Calculated properties

Co₂Ir₂PtRu in Pm, 1 + 1 superlattice | PBEsol | net moment: 0.50 μB per atom
NiCu in P-3m1 | PBEsol | net moment: 0.24 μB per atom
Cr2Se2Te, sheet, two layers, turned 180°, Te over Se | rev-vdW-DF2 | net moment: 1.20 μB per atom
NiCoFe₂B₄ in Pm, 1 + 1 superlattice | TPSS | net moment: 0.18 μB per atom